Computed values

At the r2SCAN meta-GGA level, W substituting for Ni at the coincidence interface of NiAl(110) with O-terminated α-quartz SiO2(0001) (most stable site, one solute atom per 1.74 nm², matched at 15:8 surface cells, rotated by 30°, SiO2 strained by 2.9% and 0.8%) (remark: an idealized interface, with no sites tried inside the SiO2; the partner has distorted) shows a shortest W-O distance from the solute of 2.11 Å, a shortest W-Ni distance from the solute of 2.39 Å, a shortest W-Al distance from the solute of 2.58 Å, a Bader charge of the W solute of -0.89 e, a Hirshfeld magnetic moment of the W solute of 0.00 μB and a Voronoi volume of the W solute of 13.4 Å³.